Calculated properties

Calculations on the second transition state for cleavage of the Si–C bond in the SiCN cluster model Si(NH2)3-CH2SiH3 by OH⁻ in water (3 further explicit waters, etchant at 1 mol/L, associative path; at this point: Si-C breaks and H transfer) with B3LYP-D4/C-PCM yield a Si–C(leaving group) distance of 2.780 Å and an unsigned wavenumber of the imaginary mode of 224 1/cm.
With r2SCAN+rVV10, we obtain for the reaction C6H11* + H2O → C6H12O + H* at a full inhibitor layer of 3-hexyne (bound by hexyne + H* → C6H11*; 3.0 per nm²) on hydroxylated monoclinic ZrO2(-111) facet bearing 4.5 bridging OH groups per square nanometer (1.33 nm² cell) (remark: this method missed its lab check on layers' densities and losses) a reaction energy to the adsorbed products, relative to the separated reactants of -0.30 eV, a reaction energy including product desorption, relative to the separated reactants of 0.53 eV and a by-product desorption energy of 0.82 eV.
With r2SCAN+rVV10, we obtain for tricarbonyl(2,3-dimethylbutadiene)ruthenium adsorbed on a full inhibitor layer of butylphosphonic acid (bound by BuPO3H2 + OH* → PC4H10O3* + H2O; 3.4 per nm²), less one molecule per cell, on amorphous SiO2 with 4.1 OH per nm² (1.45 nm² cell) (remark: one patch of a glass that a learned potential made; the slab has a lower form) a d(H_mol···O_inh), shortest of 2.42 Å, a precursor Ru height relative to the top of the undisturbed layer (highest heavy atom) of -1.8 Å and a net charge of the adsorbed molecule by Bader charge analysis of -0.01 e.
With r2SCAN with semicore states, we obtain for an O atom (bonded to 2 In and 2 Zn at 1.98 to 2.17 Å) in amorphous oxide with a metal composition of In:Ga:Zn = 5:1:3 (defect-free, quenched sample 2) (remark: such values missed their lab check; a learned potential made the glass) a nuclear quadrupole coupling constant C_Q of ¹⁷O of -0.75 MHz.
With RPBE//rev-vdW-DF2, we obtain for the step in which surface-bound Al(CH3CH(CH2)CH3)3 and ScCl3 react to leave Al(CH3CH(CH2)CH3)3Cl and ScCl2 bound to the (111) face of Al3Sc terminated by aluminum and scandium (remark: only an estimate, as no saddle converged; the top lies below the separated reactants or products) an E_act vs. separately adsorbed reactants of 0.80 eV.
Calculations on substitutional Si on Al sites at the Al3Sc(111)/TaN(0001) interface (WC-type TaN, N-terminated) (one solute atom per 0.87 nm², matched at 1:4 surface cells, rotated by 0°, TaN strained by -1.6% and -1.6%) with r2SCAN meta-GGA (remark: not checked against measurements; an idealized interface, with no sites tried inside the TaN) yield an impurity segregation energy at the most favourable site with respect to a substitutional lattice site in bulk Al3Sc (negative = exothermic) of -0.12 eV.
With HSE06 hybrid DFT, we obtain for N at an interstitial site (N_i) in cubic dysprosia (with the pure elements as reservoirs) (remark: a lower state may be missing; the guest's 4f shell is frozen; not checked against measurements) a defect formation energy with EF halfway between the VBM and CBM of 4.07 eV, a most stable charge state with the Fermi level at midgap of 0.00 e, a formation energy at the VBM for charge state +3 of -0.58 eV, a formation energy at the VBM for charge state +2 of 0.14 eV, a formation energy at the VBM for charge state 0 of 4.07 eV and a formation energy at the VBM for charge state -1 of 7.02 eV.
Calculations on O2* dissociation into 2 O* on the Si-terminated (112) surface of tetragonal WSi2 with harmonic transition-state theory on RPBE//rev-vdW-DF2 (remark: the surface itself rearranges; it probably has a faster way to split; no saddle, as the path falls straight to the products; a reactant or product has no intact minimum) yield a log₁₀(k_−1/s⁻¹), reverse step, per site with θ = 1 for each reacting adsorbate, T = 300 °C of -17.7.
Calculations on the gas-phase reaction YF3 → YF2 + F with a collision-limit estimate on ωB97M(2)//PBE0-D3(BJ) (remark: not checked against measurements) yield a common logarithm of an upper bound on the high-pressure-limit rate constant in s⁻¹ at 200 °C of -53.2, a common logarithm of an upper bound on the high-pressure-limit rate constant in s⁻¹ at 300 °C of -40.9 and a common logarithm of an upper bound on the high-pressure-limit rate constant in s⁻¹ at 400 °C of -32.3.
With ωB97M(2)//PBE0-D3(BJ), we obtain for the gas-phase reaction TeH(NHtBu) → TeH(NH2) + Me2C=CH2 (remark: not checked against measurements) a reaction enthalpy at 298 K of 75.1 kJ mol⁻¹.
With r2SCAN meta-GGA, we obtain for O on N's site in a stack of amorphous HfO2 between TiN(001) electrodes with 5.2 more O per nm² (4.3 Å inside the electrode from interface 1, at a site bonded to 6 Ti, 8.6×10¹³ per cm²) (remark: one site in one model) an O–Ti bond length, the shortest bond of the O atom of 2.19 Å and a Q_Bader(O) of -1.47 e.
With LC-ωPBE-D3(BJ)/SMD//B3LYP-D4, we obtain for the Si(OH)-Si + OH⁻ reaction in water (Si-Si dimer bond cleavage, H-capped nine-atom Si(100) cage model of silicon) (3 further explicit waters, etchant at 1 mol/L, direct path with no adduct) (remark: this method missed its lab check) a Gibbs energy change ΔG for forming the prereaction complex from the separated reactants at 25 °C of -15.1 kJ mol⁻¹, a free energy ΔG at 25 °C of the first activated complex, in which Si-O forms as Si-Si breaks, taking the separated reactants as zero of 54.8 kJ mol⁻¹, a relative free energy of the post-cleavage intermediate carrying a new group on its center (25 °C, sum of isolated reactants set to zero) of -12.1 kJ mol⁻¹, a G_rel of the 2nd TS (H transfer, 25 °C, reference: reactants at infinite separation) of -2.8 kJ mol⁻¹ and a Gibbs energy ΔG of the post-reactive complex relative to the reactants at infinite separation (25 °C) of -80.4 kJ mol⁻¹.
Calculations on the 14 O atoms (those within 4 Å of the defect) at interstitial H (charge -1; as H on metal; nearest metals Zn at 1.8 Å, Zn at 2.0 Å, Ga at 2.0 Å, Ga at 2.8 Å and Zn at 3.1 Å) in amorphous InGaZnO4 (cooled at 3 K/ps) with r2SCAN meta-GGA (remark: not checked against measurements; a learned potential made the glass; usually not the lowest form at this charge; without the cell's charged background, about 0.2 eV higher per unit of positive charge) yield a mean O 1s binding energy shift in the initial-state approximation, relative to the same atoms without the defect of -0.17 eV.
With HSE06 ΔSCF on r2SCAN geometries, we obtain for an O atom (neighbours Zn at 1.92 Å (which has 4 O), Zn at 1.94 Å (4 O), Zn at 1.95 Å (4 O), Zn at 2.14 Å (4 O); 2.42 Å from the defect) at interstitial H (charge -1; as H on metal; nearest metals Zn at 1.6 Å, Zn at 1.7 Å, Zn at 2.7 Å, Zn at 2.7 Å and Zn at 2.8 Å) in amorphous In-Zn oxide (In:Zn = 1:5) (remark: not checked against measurements; a learned potential made the glass; usually not the lowest form at this charge; without the cell's charged background, about 0.2 eV higher per unit of positive charge) an O 1s core-level shift (CLS) from the mean O binding energy in the pristine film of -0.25 eV.
Calculations on perovskite SrTiO3 with 1 Zr for Ti in 4 formula units ((110) film clamped to the lattice of SrRuO3, space group P1, pseudocubic axes a ≤ b, single domain at 0 K and fixed strain) with DFT-LDA (remark: the same calculation in r2SCAN+rVV10 missed its lab check; a very soft mode makes the permittivity uncertain normal to the film; for one orientation of the dopants; the cell is polar, so this may be a frozen ferroelectric's response; omits the quantum motion that keeps real SrTiO3 non-polar) yield a minimum eigenvalue of the total (electronic + ionic) dielectric tensor of 110, a second-largest principal static dielectric constant of 132 and a static relative permittivity εr (maximum principal value) of 203.
Calculations on the reaction MoF6 → MoF4* + F* + F* (in which further bonds part too) on bare (110) face of tungsten (1.13 nm² cell) with r2SCAN+rVV10 (remark: a structure isn't fully relaxed; other bonds change too; the saddle may be that of another motion) yield a dTS(Mo–F) of the bond cleaved in the reaction of 2.26 Å and a minimum possible magnitude of the transition state's imaginary frequency of 56 1/cm.